Simulation summary

rev-vdW-DF2 predicts that Ge₃P₈Sn₅ (Cm, no. 8) has a ΔEf of 0.06 eV per atom. mBEEF gives neutral V_Al in Al₂KNaSi₂ (P4mm, no. 99) (periodic cell with 48 atoms) (remark: doubtful) a total spin moment per cell of 0.497 μB and a largest on-site spin moment of 0.037 μB. r2SCAN-L gives S_N in HfNTi (P3m1, no. 156) (1/9 substitution) (remark: doubtful: it includes the strain energy of another functional's geometry) a substitution energy E_sub of 1.49 eV. HISS gives the (110) surface of In2HfCl2Br4 (C2/m) (11.7 Å film) a calculated bandgap energy of 3.92 eV. PBEsol predicts that OS₂Sb₂ (Cmc2₁, no. 36) has a ΔEf of -0.59 eV per atom. PET-OMAD-S (machine-learned potential) predicts that Cu₂PtRh (R3m, no. 160) (remark: without LO-TO splitting) has a highest optical phonon frequency at Γ of 255 cm-1. r2SCAN predicts that As₂CuLu (P4/nmm, no. 129) has a N(E) within ~0.4 eV of EF of 0.225 states/eV per atom. r2SCAN gives the (010) surface of LaCu2F6 (C2/m) (6.1 Å film) a mean nearest-neighbour (NN) spacing of 1.969 Å, a vertical distance between the film's topmost and bottommost nuclei of 5.674 Å and a shortest interatomic distance of 1.855 Å. r2SCAN gives Cr₂MnSe₄ (Fd3̄m, no. 227) a calculated widest band gap in the vicinity of the Fermi level of 0.511 eV and a calculated HOMO-LUMO gap of 0.511 eV. PET-OMat-S (machine-learned potential) predicts that Al₃CdP₂Ti₁₂ (P6̄, no. 174) has a bulk modulus B of 118 GPa. r2SCAN+rVV10 gives neutral V_Fe (site 2 of 3) in Fe₃Ga₃Mn₂ (Pmmm, no. 47) (periodic cell with 32 atoms) a N(E) within ~0.4 eV of EF of 0.532 states/eV per atom, a spin polarization around the Fermi energy of -25.39 % and a largest on-site spin moment of 3.371 μB. PET-OMat-S (machine-learned potential) predicts that neutral V_Sr in BaSiSr (Pnma, no. 62) (vs. pure elements, 24 atoms/cell) has a formation energy of 1.83 eV. PBEsol gives a 2D form of PbTe₂Zn (P3m1, no. 156) (number of layers: 2) (remark: doubtful) an ionisation energy of 5.24 eV. HISS gives the (010) surface of ClHNiO (R3m, no. 160) (d_slab = 8.1 Å) (remark: doubtful: the result may have an error that comes from the set-up or the analysis) a largest on-site spin moment of 1.739 μB. HSE06 gives the (100) surface of BaBiCdPSr (Cmc2₁, no. 36) (d_slab = 9.2 Å) a surface energy of 0.63 J/m^2. HSEsol gives HfS₃Se₃Sn₂ (R3, no. 146) a calculated direct band gap of 1.550 eV. HSE06 gives Mg₂MnPd₃ (P3̄m1, no. 164) (remark: not the ground state; doubtful: it includes the strain energy of another functional's geometry) a ΔEf of -0.79 eV per atom. SevenNet-0 (machine-learned potential) predicts that P_S (next to 3 W) in a sheet of S₈SnTaW₂ (1/32 substitution) has a substitution energy E_sub of 0.73 eV. r2SCAN gives CuMgO₂ (P4/mmm, no. 123) a crystallographic density Dx of 5.406 g/cc, a mean nearest-neighbour (NN) spacing of 2.086 Å, a Mg–neighbour distance averaged over the 6 closest atoms of 2.096 Å and a Cu–neighbour distance averaged over the 6 closest atoms of 2.096 Å. WC predicts that the (0001) surface of AsCuZn (P3̄m1, no. 164) (d_slab = 21.6 Å) has a N(E) within ~0.2 eV of EF of 0.413 states/eV per atom. HSE06 predicts that Pb_Ti in H-phase AlCTi₂ (1/16 substitution) has a substitution energy E_sub of 5.31 eV. MACE-MPA-0 (machine-learned potential) predicts that the (001) surface of C₂OTi₆ (P4₂/mnm, no. 136) (d_slab = 13.7 Å) has a surface energy of 2.83 J/m^2. EV93 gives neutral Heᵢ in Cs₂H₆LiMn (P3̄, no. 147) (periodic cell with 30 atoms) a total spin moment per cell of 6 μB and a largest on-site spin moment of 2.049 μB. r2SCAN predicts that AuTi₂ (I4/mmm, no. 139) has a N(E) within ~0.4 eV of EF of 0.710 states/eV per atom.